hybrid DFT (HSE06) gives NiPdZrSi2 (No. 119) a volume per atom of 14.6 Å^3/atom.

DFT-PBEsol gives LaNiN (P42/mmc) a volume per atom of 16.0 Å^3/atom.

DFT (r2SCAN) predicts that SnGeSSe (R3m) has a volume per atom of 24.6 Å^3/atom.

PET-OMAD-S (machine-learned potential) gives ZnAl2Ba3 (No. 123) a volume per atom of 33.1 Å^3/atom.